{"formula": "Mo(PF2)(PF3)2(ads) → Mo(PF2)(PF3)(ads) + PF3(ads) on Mo(110)", "xc": "r2SCAN+rVV10//rev-vdW-DF2", "remark": "the same calculation in rev-vdW-DF2 missed its lab check; further bonds break past the saddle", "reaction barrier measured from the adsorbed reactant [eV]": 0.39}
{"formula": "dissociation of adsorbed CH3O into HCHO* and H* on Al-terminated Al3Ta(110)", "xc": "rev-vdW-DF2", "remark": "this method missed its lab check", "reaction barrier measured from the adsorbed reactant [eV]": 1.88}
{"formula": "CH3CH* → CH2CH* + H* on the Ni/Si-terminated NiSi(010) surface (lattice parameters b < a < c)", "xc": "RPBE//rev-vdW-DF2", "remark": "the barrier may be too low, as DFT didn't follow the whole path", "reaction barrier measured from the adsorbed reactant [eV]": 1.27}
{"formula": "elementary step CH3CHC* → CH2CHC* + H* on the Si-terminated (011) surface of PtSi (axes b < a < c)", "xc": "rev-vdW-DF2", "remark": "this method missed its lab check; the surface itself rearranges", "reaction barrier measured from the adsorbed reactant [eV]": 0.88}